KTlBe2F8 (C2/m) / r²SCAN / calculated lowest direct bandgap including spin-orbit interaction 3.76 eV
SnO (Pbcm) / r2SCAN+rVV10 / calculated lowest direct bandgap including spin-orbit interaction 2.00 eV [experiment: SnO (P4/nmm): smallest direct gap = 2.27 eV]
TaF5 (Pnma) / r2SCAN+rVV10 / calculated lowest direct bandgap including spin-orbit interaction 6.49 eV
Li$_{2}$YReN$_{4}$ (C2, monoclinic) / r²SCAN / calculated lowest direct bandgap including spin-orbit interaction 2.84 eV
BiSb$_{3}$Te$_{3}$S$_{3}$ (Cm, monoclinic) / r2SCAN+rVV10 / calculated lowest direct bandgap including spin-orbit interaction 0.10 eV
hexagonal K$_{3}$Bi (P6$_{3}$/mmc, hexagonal) / r2SCAN+rVV10 / calculated lowest direct bandgap including spin-orbit interaction 0.06 eV
Bi$_{6}$Ti$_{3}$MoO$_{18}$ (P1, triclinic) / r²SCAN / calculated lowest direct bandgap including spin-orbit interaction 2.43 eV
YCu$_{3}$Te$_{3}$ (R$\bar{3}$, rhombohedral) / r²SCAN / calculated lowest direct bandgap including spin-orbit interaction 1.07 eV [experiment: YCu3Te3 (trigonal, P-3): band gap = 0.72 eV (thermal gap from conductivity)]
RbBiGeSe3 (P21/m) / r2SCAN+rVV10 / calculated lowest direct bandgap including spin-orbit interaction 1.08 eV
LaHfSbO$_{6}$ (P$\bar{3}$1c, trigonal) / r²SCAN / calculated lowest direct bandgap including spin-orbit interaction 4.46 eV
Hg$_{3}$In$_{4}$Cl$_{4}$ (Amm2, orthorhombic) / r2SCAN+rVV10 / calculated lowest direct bandgap including spin-orbit interaction 0.87 eV
Mg2NbIr (F-43m) / r²SCAN / calculated lowest direct bandgap including spin-orbit interaction 0.55 eV
TlPbHgCl5 (C2/c) / r2SCAN+rVV10 / calculated lowest direct bandgap including spin-orbit interaction 2.79 eV
K$_{3}$LaBi$_{2}$Te$_{6}$ (C2/m, monoclinic) / r2SCAN+rVV10 / calculated lowest direct bandgap including spin-orbit interaction 1.53 eV
BaPbTeSe (P4/mmm, tetragonal) / r2SCAN+rVV10 / calculated lowest direct bandgap including spin-orbit interaction 0.39 eV
TlCuHgBr$_{4}$ (P2$_{1}$/m, monoclinic) / r2SCAN+rVV10 / calculated lowest direct bandgap including spin-orbit interaction 1.24 eV
PbTcO$_{4}$Cl (Pmn2$_{1}$, orthorhombic) / r²SCAN / calculated lowest direct bandgap including spin-orbit interaction 3.07 eV
C$_{6}$H$_{7}$IO$_{3}$ (P2$_{1}$, monoclinic) / r2SCAN+rVV10 / calculated lowest direct bandgap including spin-orbit interaction 2.72 eV
K$_{2}$Tl$_{3}$GaBr$_{6}$ (C2/m, monoclinic) / r2SCAN+rVV10 / calculated lowest direct bandgap including spin-orbit interaction 2.52 eV
IrTl2NaCl6 (Fm-3m) / r2SCAN+rVV10 / calculated lowest direct bandgap including spin-orbit interaction 1.75 eV
AgAuO$_{2}$ (Pmna, orthorhombic) / r²SCAN / calculated lowest direct bandgap including spin-orbit interaction 0.86 eV
Pb$_{2}$BiTaO$_{6}$ (R$\bar{3}$, rhombohedral) / r²SCAN / calculated lowest direct bandgap including spin-orbit interaction 2.03 eV
NaLaW2O8 (I-4) / r²SCAN / calculated lowest direct bandgap including spin-orbit interaction 4.66 eV [experiment: NaLaW2O8 (I41/a): optical gap = 4.07 eV (powder, UV absorption spectroscopy)]
K2PbMgCl6 (P21/c) / r2SCAN+rVV10 / calculated lowest direct bandgap including spin-orbit interaction 3.93 eV